F on O's site in amorphous InGaZnO4, at an O site originally bonded to Ga at 1.85 Å, Zn at 2.05 Å, In at 2.16 Å, In at 2.55 Å
functional: r2SCAN meta-GGA
remark: a learned potential made the glass; not checked against measurements; one site in one model
energy change on filling the oxygen vacancy from ½F₂ (charge 0 before and +1 after, Fermi level at the conduction band edge, negative if favourable): -5.07 eV
energy change on filling the oxygen vacancy from ½F₂ (charge +2 before and +1 after, Fermi level at the conduction band edge, negative if favourable): -4.58 eV